F replacing O in the TiN(001)/m-ZrO2(010)/TiN(001) MIM stack, in m-ZrO2, 9.8 Å from the outermost atomic plane of the electrode at interface 1, coordinated by 3 Zr, 9.2×10¹³ cm⁻² by LAK (remark: one site in one model; includes a wider rearrangement of the stack; not checked against measurements) -> defect formation energy for electrons exchanged with the electrode Fermi level, with respect to F2 and O2 molecules 0.46 eV